DFT results

compound	space group	theory	remark	formation energy [eV atom⁻¹]	lab value
LiTe2V	R-3m	PW91	doubtful: it includes the strain energy of another functional's geometry	-0.5	-
Fe3NiSb4	P2/m	SevenNet-l3i5 (machine-learned potential)	-	-0.1	-
Co2FePd2	I4/mmm	MACE-MPA-0 (machine-learned potential)	-	0.0	-
GeNi6Si5	Pmm2	PBE	doubtful: it includes the strain energy of another functional's geometry	-0.4	-
Sn2HfTiO6	Pmm2	r²SCAN	doubtful: it includes the strain energy of another functional's geometry	-2.6	-
Ag3In4	I4/mmm	PBEsol+SOC	doubtful: it includes the strain energy of another functional's geometry	0.0	-
CuAlCl2Br2	Cm	PBEsol+D3(BJ)	doubtful: it includes the strain energy of another functional's geometry	-1.1	-
Ni2Ga	P63/mmc	PW91	doubtful: it includes the strain energy of another functional's geometry	-0.3	-
CdF4Pb	P4/mmm	PBEsol	doubtful: it includes the strain energy of another functional's geometry	-2.2	-
cubic O3SnTi	-	PBEsol	-	-2.3	-
GaSTeTl	Pm	PET-OMat-S (machine-learned potential)	doubtful: it relaxed to a cell whose proportions differ from the given one's by over 8%	-0.2	-
Ag2AuSn3	Cmmm	WC	-	0.0	-
As3Ga2In4P3	Cm	r²SCAN	-	-0.4	-
HfZrFeAl	F-43m	PET-OMat-S (machine-learned potential)	-	0.0	-
Al4SSe2Te	P3m1	LDA	doubtful: it includes the strain energy of another functional's geometry	-0.6	-
FeNbS4	P-6m2	LDA	doubtful: it includes the strain energy of another functional's geometry	-0.9	-
MoNbTe4	P-6m2	TPSS	doubtful: it includes the strain energy of another functional's geometry	-0.3	-
Ge2TaV	Pmm2	PBEsol	-	-0.2	-
HgSeTeZn	R3m	r²SCAN	doubtful: it includes the strain energy of another functional's geometry	-0.5	-
ordered Hf0.25Zr0.75N	Cmmm	PBEsol	doubtful: it includes the strain energy of another functional's geometry	-2.0	-
AlAs6B5	P-6m2	revPBE+D3(BJ)	-	0.7	-
ordered Na0.75Li0.25S	P-3m1	PBEsol	-	-0.8	-
GaInN4Y2	P-42m	SevenNet-l3i5+D3(BJ) (machine-learned potential)	-	-0.8	-
B2InSb3	Fmm2	LDA	-	0.8	-
ZnAl2O4 spinel	Fd-3m	PBEsol	-	-2.7	formation enthalpy = -3.06 eV/atom (cubic)
CoMo	P4/mmm	PBE	-	0.1	-
La2ScAlO6	P-6m2	PBEsol	-	-3.4	-
BaSrZrTiO6	Pmmm	PBEsol	-	-3.3	-
Ge3La3Sc	P-6m2	LDA	-	-0.7	-
C2Li2Ni2Rh	Pbam	PBE	-	0.2	-
AsGa2P2Sb	Imm2	PET-OMAD-S (machine-learned potential)	-	-0.1	-
NbZr2CN2	P3m1	r²SCAN	-	-1.5	-